Computed values

Task: estimate the LAK result for cubic Au2HfAl [Fm-3m, #225] (r2SCAN structure) (remark: the lattice has imaginary phonons at 295 K in one or more functionals).
Answer: ρλ at constant λ 13.6 ×10⁻¹⁶ Ω m²

Task: estimate the HSE06 result for tetragonal Pt5TlP [P4/mmm, #123] (r2SCAN structure).
Answer: (ρ₀λ)_a, constant mean free path 36.0 ×10⁻¹⁶ Ω m², ρλ along the c axis at constant λ 22.8 ×10⁻¹⁶ Ω m² and ρλ (constant λ, from direction-averaged σ) 30.2 ×10⁻¹⁶ Ω m²

Task: estimate the LAK result for trigonal Ni2Ga3 [P-3m1, #164] (r2SCAN structure).
Answer: (ρ₀λ)_a, constant mean free path 12.2 ×10⁻¹⁶ Ω m², ρλ along the c axis at constant λ 20.0 ×10⁻¹⁶ Ω m² and ρλ (constant λ, from direction-averaged σ) 14.0 ×10⁻¹⁶ Ω m²

Q: What does PBEsol give for tetragonal Hf2Ni2Sn [P4/mbm, #127] (r2SCAN structure)?
A: The (ρ₀λ)_a, constant mean free path is 35.6 ×10⁻¹⁶ Ω m², the ρλ along the c axis at constant λ is 8.15 ×10⁻¹⁶ Ω m² and the ρλ (constant λ, from direction-averaged σ) is 16.8 ×10⁻¹⁶ Ω m².

Q: What does PBEsol give for hexagonal CaCuBi [P63/mmc, #194] (r2SCAN structure) (remark: without dispersion, so weakly bound layers or chains may lie too far apart; its Fermi surface is small, so slight doping could change this greatly; it has a gap, or nearly one, in some functional, so may be no metal)?
A: The (ρ₀λ)_a, constant mean free path is 139 ×10⁻¹⁶ Ω m², the ρλ along the c axis at constant λ is 485 ×10⁻¹⁶ Ω m² and the ρλ (constant λ, from direction-averaged σ) is 183 ×10⁻¹⁶ Ω m².

Q: What does HSE06 give for NiAs-type NbS (r2SCAN structure) (remark: the lattice has imaginary phonons at 295 K in one or more functionals)?
A: The (ρ₀λ)_a, constant mean free path is 7.33 ×10⁻¹⁶ Ω m², the ρλ along the c axis at constant λ is 9.32 ×10⁻¹⁶ Ω m² and the ρλ (constant λ, from direction-averaged σ) is 7.89 ×10⁻¹⁶ Ω m².

Task: estimate the PBEsol result for Heusler LiAg2In (r2SCAN structure).
Answer: ρλ at constant λ 9.54 ×10⁻¹⁶ Ω m²

Task: estimate the HSE06 result for tetragonal Hf2Pd2In [P4/mbm, #127] (r2SCAN structure).
Answer: (ρ₀λ)_a, constant mean free path 34.9 ×10⁻¹⁶ Ω m², ρλ along the c axis at constant λ 8.09 ×10⁻¹⁶ Ω m² and ρλ (constant λ, from direction-averaged σ) 16.6 ×10⁻¹⁶ Ω m²

Q: What does r2SCAN give for cubic Pt7Cu [Fm-3m, #225] (remark: not checked against measurements)?
A: The ρλ at constant λ is 5.04 ×10⁻¹⁶ Ω m².

Task: estimate the PBEsol result for L12 Zr3Al (r2SCAN structure).
Answer: ρλ at constant λ 14.7 ×10⁻¹⁶ Ω m²

Task: estimate the r2SCAN result for orthorhombic SrAuIn [Pnma, #62] (r2SCAN structure, axes b < a < c).
Answer: (ρ₀λ)_a, constant mean free path 35.7 ×10⁻¹⁶ Ω m², b-axis ρ₀λ figure of merit in the constant-mean-free-path approximation 22.7 ×10⁻¹⁶ Ω m², ρλ along the c axis at constant λ 23.4 ×10⁻¹⁶ Ω m² and ρλ (constant λ, from direction-averaged σ) 26.2 ×10⁻¹⁶ Ω m²

Q: What does r2SCAN give for Y3Ni4B4C3 [I4/mmm] (r2SCAN structure)?
A: The (ρ₀λ)_a, constant mean free path is 17.6 ×10⁻¹⁶ Ω m², the ρλ along the c axis at constant λ is 29.8 ×10⁻¹⁶ Ω m² and the ρλ (constant λ, from direction-averaged σ) is 20.4 ×10⁻¹⁶ Ω m².

Q: What does PBEsol give for cubic ScNi2Ga [Fm-3m, #225] (r2SCAN structure)?
A: The ρλ at constant λ is 8.69 ×10⁻¹⁶ Ω m².

Q: What does r2SCAN + spin-orbit coupling give for hexagonal HfRhGe [P-62m, #189] (r2SCAN structure)?
A: The (ρ₀λ)_a, constant mean free path is 25.3 ×10⁻¹⁶ Ω m², the ρλ along the c axis at constant λ is 13.2 ×10⁻¹⁶ Ω m² and the ρλ (constant λ, from direction-averaged σ) is 19.4 ×10⁻¹⁶ Ω m².

Q: What does PBEsol give for hexagonal CaGaSn [P63/mmc, #194] (r2SCAN structure)?
A: The (ρ₀λ)_a, constant mean free path is 74.2 ×10⁻¹⁶ Ω m², the ρλ along the c axis at constant λ is 65.9 ×10⁻¹⁶ Ω m² and the ρλ (constant λ, from direction-averaged σ) is 71.2 ×10⁻¹⁶ Ω m².

Task: estimate the r2SCAN + spin-orbit coupling result for La3Pd4 [R-3] (r2SCAN structure).
Answer: (ρ₀λ)_a, constant mean free path 35.4 ×10⁻¹⁶ Ω m², ρλ along the c axis at constant λ 16.7 ×10⁻¹⁶ Ω m² and ρλ (constant λ, from direction-averaged σ) 25.8 ×10⁻¹⁶ Ω m²